DFT results

- SnGe15 (P-42m): HSE06 D(E) averaged from about 0.4 eV below to about 0.4 eV above EF 0.012 states/eV per atom
- tetragonal Ge4PdRh3Sr2 (P-4m2, tetragonal), neutral Ge monovacancy (V_{Ge}) (site 1 of 3), cell size N_atoms = 30: HSE06 D(E) averaged from about 0.4 eV below to about 0.4 eV above EF 0.497 states/eV per atom
- triclinic Sc4SeTe4 (P-1, triclinic): r²SCAN-L D(E) averaged from about 0.4 eV below to about 0.4 eV above EF 0.508 states/eV per atom
- orthorhombic C6Hf6MoN2Ti (Imm2, orthorhombic): TPSS D(E) averaged from about 0.4 eV below to about 0.4 eV above EF 0.300 states/eV per atom
- triclinic Pd5S2 (P-1, triclinic), neutral Pd monovacancy (V_{Pd}) (4-fold site), cell size N_atoms = 28: AM05 D(E) averaged from about 0.4 eV below to about 0.4 eV above EF 0.620 states/eV per atom
- orthorhombic Ru2Si (Pnma, orthorhombic): LDA D(E) averaged from about 0.4 eV below to about 0.4 eV above EF 0.798 states/eV per atom
- orthorhombic Fe5MnPd2 (Pmmm, orthorhombic), neutral Pd monovacancy (V_{Pd}), cell size N_atoms = 32: PBEsol D(E) averaged from about 0.4 eV below to about 0.4 eV above EF 0.986 states/eV per atom, spin polarisation in the vicinity of the Fermi level -33.88 %, net μ_spin per cell 70.13 μB, maximum local spin moment 3.398 μB
- trigonal Hf2S5TaTe (P3m1, trigonal), Nb-on-Hf substitution (Nb_{Hf}) (6-fold site), 1 out of 8: r²SCAN+D3(BJ) D(E) averaged from about 0.4 eV below to about 0.4 eV above EF 0.396 states/eV per atom